{"compound": "Pb3SnO6", "space_group": "R-3", "method": "r²SCAN", "E_f [eV per atom]": -1.30}
{"compound": "Mo3S4Te2", "space_group": "No. 8", "method": "rVV10", "E_f [eV per atom]": -0.68}
{"compound": "In2SrP2", "space_group": "No. 166", "method": "GGA-PBEsol", "E_f [eV per atom]": -0.62}
{"compound": "MoTaS4", "space_group": "No. 51", "method": "rVV10", "E_f [eV per atom]": -1.05}
{"compound": "Al3Ag2CuY3", "space_group": "No. 189", "method": "GGA-PBEsol", "E_f [eV per atom]": -0.47}
{"compound": "SrAs2Se4", "space_group": "No. 1", "method": "MACE-MPA-0 (machine-learned potential)", "E_f [eV per atom]": -0.63}
{"compound": "Sn2Pb7", "space_group": "No. 162", "method": "OFR2", "E_f [eV per atom]": 0.02}
{"compound": "Hf3Zr3AuSb2", "space_group": "P-62m", "method": "PET-OMat-S (machine-learned potential)", "E_f [eV per atom]": -0.54}